Crystal & System & Theory & Remark & Quadrupole coupling C_Q of ¹⁷O [MHz] \\
\hline
InGaZnO4 in a low-density amorphous state at 5.24 g/cm³ & O atom (bonded to 1 In, 1 Ga and 1 Zn at 1.85 to 2.07 Å), defect-free, quenched sample 2 & r²SCAN with semicore states & such values missed their lab check; a learned potential made the glass & 4.40 \\